Computed values

We ran HSE06 hybrid DFT on a stack of monoclinic HfO2(010) between TiN(001) electrodes with 7.5 more O per nm² (heterointerface 2) (remark: one small model of the interface; this method failed its lab check) and found that its electron barrier from the Fermi level to the oxide's CBM is 2.23 eV.